Computed values

We ran rev-vdW-DF2 on TiReS₄ (P6̄m2) (under 1.5 GPa) and found that its N(E) within ~0.2 eV of EF is 0.720 states/eV per atom, its near-EF spin polarization is 18.40 % and its maximum spin magnetic moment on a single atom is 0.178 Bohr magnetons.
We ran GGA-PBE on TaOTe (Pmn2₁) (under 2.5 GPa) and found that its N(E) within ~0.2 eV of EF is 0.596 states/eV per atom.
We ran AM05 on La₃GaBr₃ (Pm3̄m) and found that its N(E) within ~0.2 eV of EF is 0.278 states/eV per atom.
We ran GGA-PBE on a sheet of LuNbSe4 (+1.5% uniaxial strain in its plane, at right angles to a shortest lattice vector, other dimensions held) and found that its N(E) within ~0.2 eV of EF is 0.153 states/eV per atom, its E(ε) − E(0) is 1.494 meV/atom and its uniaxial stress (tension positive) is 0.801 N/m.